Computed values

Formula  Space group  System  Functional  Remark  Result
ZrTiSe4(001)  P2/m, No. 10  -  vdW-DF3-opt2  -  specific surface energy 0.20 J/m²
BaHfSe3  Pnma  -  HSE06  -  computed direct gap Eg^dir 1.60 eV; computed E_gap with SO coupling 1.38 eV
InTh5Te4(001)  P2/m, No. 10  -  the study of adsorption in HSE06 (starting from r2SCAN+rVV10's structures)  on one of two sides that nearly tie  E_ads(C) from HSE06 3.05 eV
Zr36Ni11N12Po  Pmm2, No. 25  compare: mixture  LDA  -  volume V calculated within the local density approximation (LDA) 15.60 Å^3/atom; LDA formation energy -1.112 eV per atom